{"compound": "ZrNiB4 (010)", "space_group": "Cmmm, No. 65", "system": "9.1 Å film", "method": "HSE", "density of states within about 0.2 eV of the Fermi energy [states/eV per atom]": 0.160}